1. Ga5N4Sb in R3m: vdW-DF-cx density of states within about 0.2 eV of the Fermi energy 0.135 states/eV per atom
2. Ge₂Te in Cmcm, cell parameters taken from Si₂Te: rVV10 density of states within about 0.2 eV of the Fermi energy 0.218 states/eV per atom
3. Sc2InO in R-3m, at 3 GPa: r2SCAN meta-GGA density of states within about 0.2 eV of the Fermi energy 0.290 states/eV per atom, average Fermi velocity 5.113 10⁵ m/s
4. NiCo₆Pt in P6̄m2: PBEsol+SOC density of states within about 0.2 eV of the Fermi energy 0.739 states/eV per atom, largest atomic spin magnetic moment 1.675 μB, maximum magnitude of the site-projected orbital moment 0.070 μB
5. CuSiNS in R3m: r2SCAN meta-GGA density of states within about 0.2 eV of the Fermi energy 0.121 states/eV per atom
6. SnSi₄CGe₄ in I4̄m2: HSE06 hybrid DFT density of states within about 0.2 eV of the Fermi energy 0.066 states/eV per atom
7. U₂Pt₂In in P4/mbm: HSE06 hybrid DFT (remark: not the ground state) density of states within about 0.2 eV of the Fermi energy 0.580 states/eV per atom, spin polarisation in the vicinity of the Fermi level -6.54 %, largest atomic spin magnetic moment 1.968 μB
8. Sr₂OsRhO₆ in R3̄: GGA-PBEsol density of states within about 0.2 eV of the Fermi energy 0.370 states/eV per atom, spin polarisation in the vicinity of the Fermi level 39.25 %, largest atomic spin magnetic moment 1.011 μB